Simulation summary

Crystal & Space group & Case & Theory & Remark & Result \\
\hline
ScAg3As2O8 & C2/m, no. 12 & ε_biax = +2.4% in the (100) plane, all other strains zero & MS2 & doubtful & directional harmonic mean hole mass ⟨1/mh*⟩⁻¹ 4.094 m_0 \\
TiVPtS6 & Cm & -1% biaxial strain in the (010) plane & r2SCAN+rVV10 & - & max. atomic spin moment ms 1.185 μ_B \\
CoRh4 & I4/m, no. 87 & - & SevenNet-0 (machine-learned potential) & - & formation energy 0.03 eV per atom \\
ReMoO6 & P4/mmm, no. 123 & - & r2SCAN meta-GGA & - & ρ 5.820 g/cc; mean NN distance 1.878 angstrom; unit-cell edge length a 3.777 angstrom; unit cell dimension c 7.564 angstrom; average Re-site bond length (6 nearest neighbors) 1.879 angstrom \\
FePd2Zn & I4/mmm & spins parallel & DFT (PBEsol) & - & average volume per atom 13.5 Å³ per atom \\
Rb2SnBrI3 & I4mm, no. 107 & - & HSE06 hybrid DFT & - & average volume per atom 49.8 Å³ per atom \\
krypton & Fm-3m, no. 225 & - & CHGNet 0.3.0+D3(BJ) (machine-learned potential) & - & average volume per atom 54.9 Å³ per atom \\
Cs2MgPb & Cmcm & - & MACE-MPA-0 (machine-learned potential) & - & formation energy -0.10 eV per atom \\
In2GaPBi2 & I-4m2, no. 119 & lattice fixed to that of In2GaPSb2 & DFT (PBEsol) & - & bulk modulus B0 61 GPa \\
ScInTe3 & Cmc21 & -1.5% uniaxial strain along [100] & HSE06+D3 & - & distance from tellurium to the furthest atom in its first coordination sphere 2.971 angstrom; ⟨ε⊥⟩ 0.395 % \\
Hg4SSe2Te & I-42m, no. 121 & - & r2SCAN meta-GGA & doubtful & formation energy -0.21 eV per atom \\
Fe3Rh2PdNi6 & Pmm2, no. 25 & - & r2SCAN meta-GGA & - & total magnetic moment per atom 1.30 μB per atom \\
Mg2MnN3 & P-1, no. 2 & [001] axis strained uniaxially by -3% & DFT (PBEsol) & - & total magnetic moment per atom 0.00 μB per atom \\
InGa3AsSb3 & Amm2, no. 38 & - & r2SCAN+D3(BJ) & doubtful: the gap is so narrow that the bands may be inverted & directional harmonic mean hole mass ⟨1/mh*⟩⁻¹ 0.061 m_0 \\
TaCu3Al2 & P6_3/mmc, no. 194 & - & rVV10 & doubtful: it includes the strain energy of another functional's geometry & formation energy -0.12 eV per atom \\
K2SrBe2F8 & R-3m, no. 166 & - & HSE06 hybrid DFT & - & formation energy -3.47 eV per atom \\